{"compound": "Mg2Te3O8", "space_group": "C2/c", "method": "DFT-PBEsol", "mean distance from the Mg site to its 5 nearest neighbours [Å]": 2.078}